## ZrWS3Se, 2D sheet, in the WMoS3Se lattice
HSE results
calculated energy band gap: 0.0 eV

## V8CN (P4/mmm, No. 123), under 6 GPa pressure
LDA results
calculated energy band gap: 0.0 eV